Crystal; Space group; Case; Theory; Remark; Result
dissociative ionization of gas-phase IrF2Cl2 by electron impact to give IrF2Cl⁺ + Cl + 2e⁻; -; -; B2GP-PLYP-D3(BJ)//ωB97X-D3(BJ); "not checked against measurements; a ground state's spin is unsure"; thermodynamic energy threshold E_thr at 0 K 12.86 eV
silicon carbide (SiC); F-43m; carbon recoil atom, E_PKA = 18.8 eV, one run, T = 0 K, 184 atoms, CN = 4 (Si), initial velocity ≈3° off [100] and 52° off the PKA→bonded neighbor vector, impact parameter b = 0.2 Å to C 4.3 Å ahead; r²SCAN molecular dynamics; -; displacement of the primary knock-on atom from its lattice site at 271.61 fs 3.51 Å
N occupying the oxygen site in a-InGaZnO4 cooled from the melt at 270 K/ps; -; oxygen site, nearest neighbors in the defect-free cell: Ga 1.84 Å, Zn 2.05 Å, In 2.14 Å, Zn 2.18 Å; HSE06 (relaxed in HSE06); "a learned potential made the glass; not checked against measurements, and a related check on crystals missed; the RPA puts such levels lower in energy; one site in one model"; (+/-) defect level below the bottom of the conduction band 1.27 eV
gaseous InCl2(dmae); -; dmae: 2-dimethylaminoethoxo; PBE0-D3(BJ); -; "total dipole moment 6.44 D; HOMO level -7.52 eV; calculated E_LUMO − E_HOMO 6.16 eV; E_ZPE 387.3 kJ/mol; standard-state entropy at 298 K 462 J/(mol K); harmonic frequency of the strongest IR band 3033 cm⁻¹"
amorphous In-Ga-Zn oxide (In:Ga:Zn = 2:1:3); -; "Zn atom (bonded to 4 O; 3.55 Å from the defect) at an O vacancy holding one H (charge -1; as H on metal; the missing O was bonded to 1 In, 2 Ga and 1 Zn; nearest metals Ga at 1.3 Å, In at 1.7 Å, Zn at 2.7 Å, Ga at 3.1 Å and Zn at 3.3 Å)"; r²SCAN; "such values missed their lab check; a learned potential made the glass; metals trap two of the electrons, and in HSE06 such forms are almost never as stable as charge +1; the sign means little, as η is near 1"; "C_Q(⁶⁷Zn) 12.5 MHz; electric field gradient asymmetry parameter 0.91"
gaseous RuO; -; name: ruthenium monoxide; CCSD(T)//ωB97X-D3(BJ); -; IE_v 8.56 eV
cubic gallium phosphide; -; Al_Ga, neutral charge state; r²SCAN; -; off-centre shift of aluminum relative to the lattice site 0.00 Å
bare Ru(0001); -; C atom (bonded to H and 2 C) of intact adsorbed pyridine, coverage 0.99 per nm²; r²SCAN on r²SCAN+rVV10 geometries; -; "ground-state QTAIM charge of C -0.16 e; Q_Bader of C (final state, incl. core-hole charge) -1.21 e; ΔN_Bader of the adsorbate (core-hole state minus ground state, overestimates charge transfer) 0.87"
Si-terminated CaF2-type CoSi2(111) with randomly deposited, annealed C at a coverage of 8.2 atoms nm⁻²; -; 2 samples averaged, outermost atomic plane 0.77 Å from the next (Co) plane at cleavage, simulation cell area 147 Å²; r²SCAN; not checked against measurements; "k∥-conserving fraction of electron reflection 0.36; fraction of electrons undergoing interband reflection 0.52"
TiO2:Sc (rutile, 2 Sc_Ti + 1 V_O in 8 f.u.); -; min-energy config. found, (110) film, 0% biaxial strain, SG Imm2, ideal rutile axes, a ≤ b, monodomain, 0 K, const. strain; DFT-LDA; "the same calculation in r2SCAN+rVV10 missed its lab check; for one orientation of the dopants; undoped rutile TiO2 comes out much too soft"; "isotropic average of the static dielectric tensor 37.6; out-of-plane static dielectric constant 20.9; εa(0) 36.9; total (electronic + ionic) dielectric constant along b 36.9; static permittivity εc 39.0"
the reaction CCC* → C2* + C* on Al-terminated Al3Ta(110); -; -; optB88-vdW//rev-vdW-DF2; "the same calculation in rev-vdW-DF2 missed its lab check; the surface itself rearranges"; forward barrier Ea,fwd, referenced to the adsorbed reactant 2.92 eV
aq. reaction yielding H2O + P(O)(OH)2(OGe(GeH3)3) from H3PO4 + Ge(OH)(GeH3)3; -; 1 M in pure H2O, no dissociation, no explicit solvent waters; r²SCAN-D4/SMD//B3LYP-D4; checked against only a few measurements; change in Gibbs energy on reaction at 25 °C -11.1 kJ/mol